Computed values

- MoSr₃N₄ in C2/c, no. 15: Boltzmann equation in r2SCAN share of the lattice thermal conductivity that is tunnelling between modes at 300 K by the Boltzmann equation in r2SCAN 22.00 %, ratio of the best direction's lattice thermal conductivity to the worst's at 300 K by the Boltzmann equation in r2SCAN 1.29, lattice thermal conductivity in its worst direction at 300 K by the Boltzmann equation in r2SCAN 1.62 W/(m K), mean width of the phonons, as a share of their frequency, at 300 K by the Boltzmann equation in r2SCAN 2.80 %, mean lattice thermal conductivity in r2SCAN at 300 K 1.78 W/(m K)
- BeZn₂MgO₄ in I-42m, no. 121: Boltzmann equation in r2SCAN share of the lattice thermal conductivity that is tunnelling between modes at 300 K by the Boltzmann equation in r2SCAN 1.00 %, ratio of the best direction's lattice thermal conductivity to the worst's at 300 K by the Boltzmann equation in r2SCAN 1.15, lattice thermal conductivity in its worst direction at 300 K by the Boltzmann equation in r2SCAN 26.18 W/(m K), mean width of the phonons, as a share of their frequency, at 300 K by the Boltzmann equation in r2SCAN 0.70 %, mean lattice thermal conductivity in r2SCAN at 300 K 28.8 W/(m K)
- Cd₂GeO₄ in Pnma, no. 62: Boltzmann equation in r2SCAN share of the lattice thermal conductivity that is tunnelling between modes at 300 K by the Boltzmann equation in r2SCAN 11.21 %, ratio of the lattice thermal conductivity in r2SCAN at 300 K in the best direction to that in the worst 1.41, lattice thermal conductivity in r2SCAN at 300 K in the worst direction 1.61 W/(m K), mean width of the phonons, as a share of their frequency, in r2SCAN at 300 K 3.2 %, mean lattice thermal conductivity at 300 K by the Boltzmann equation in r2SCAN 1.89 W/(m K)
- hexagonal GaYO₃ in P6₃cm, no. 185: Boltzmann equation in r2SCAN share of the lattice thermal conductivity that is tunnelling between modes at 300 K by the Boltzmann equation in r2SCAN 6.83 %, ratio of the best direction's lattice thermal conductivity to the worst's at 300 K by the Boltzmann equation in r2SCAN 1.54, lattice thermal conductivity in its worst direction at 300 K by the Boltzmann equation in r2SCAN 9.55 W/(m K), mean width of the phonons, as a share of their frequency, at 300 K by the Boltzmann equation in r2SCAN 2.78 %, mean lattice thermal conductivity in r2SCAN at 300 K 11.3 W/(m K)